Calculated properties

r²SCAN predicts that cubic Sc3Ge [Pm-3m] has a density ρ of 4.216 g/cm^3, an average distance from each atom to its closest neighbor of 3.069 Å, a cell parameter a of 4.340 Å and an average nearest-neighbor distance at the 12-coordinate Ge site of 3.069 Å.
r²SCAN gives ZnInGaS4 [I-4] a density ρ of 3.992 g/cm^3, an average distance from each atom to its closest neighbor of 2.324 Å, a cell parameter a of 5.398 Å, a unit-cell parameter c of 10.80 Å and an average nearest-neighbor distance at the 3-coordinate S site of 2.370 Å. As measured, it has a = 5.3, c = 10.5 Å (defect chalcopyrite).